Cu3Ga8Y3 (space group No. 12) | r²SCAN | hyperbolic spectral bandwidth Δ(ħω): 0.00 eV | average interband ε₂ between 800 and 2500 nm: 44
GeLa4SeTe2 (space group No. 10) | r²SCAN+rVV10 (remark: metallic, and in good metals electrons carry most of the heat) | Pugh ratio (K/G): 1.82 | longitudinal sound velocity vL: 4.15 km s⁻¹ | shear wave velocity: 2.34 km s⁻¹ | average acoustic velocity: 2.60 km s⁻¹ | Debye temperature: 245 K | minimal lattice thermal conductivity (k_min): 0.49 W/(m K)